First-principles data

Formula; Space group; Case; Functional; Result
(011)-oriented Cu1 Ni1 Sc1 surface; No. 74; no spin; DFT-r2SCAN; surface energy 1.82 J/m²
ZnTi3N2; P63/mmc; (10-10) surface; RPBE; "adsorption energy of H by RPBE -0.83 eV; adsorption energy of N by RPBE -1.62 eV; adsorption energy of H less that of N by RPBE 0.78 eV"
Ag6InSb; Pmm2; -; DFT-PBEsol; "density 10.09 g/cm³; energy above competing phases 9 meV/atom; states at Fermi level 0.27 per eV per atom"
(112)-oriented Ge2 Pd5 Tb2 surface; No. 123; slab: large; RPBE; "adsorption energy of O by RPBE -0.19 eV; adsorption energy of CO by RPBE -1.35 eV; adsorption energy of O less that of CO by RPBE 1.164 eV"
Bi6 Nd4 Rh7; No. 229; -; DFT-r2SCAN; volume 21.9 Å³ per atom
Co3Ni5; P2/m; -; DFT-r2SCAN; "elongation of the equilibrium shape 1.01; flatness of the equilibrium shape 1.02; mean surface energy of the equilibrium shape 2.34 J/m²; formation energy of a 5 nm particle 0.199 eV per atom; sphericity of the equilibrium shape 0.92"
Ge2 Pd13; No. 2; -; DFT-r2SCAN; "shear modulus 33 GPa; Young's modulus 94 GPa"
Al5 Sb3 Te3; No. 25; -; an optimally tuned hybrid (PBE-based); "tuned share of exact exchange at short range 38.8 %; spread of the Wannier function that it's tuned on 3.07 Å²"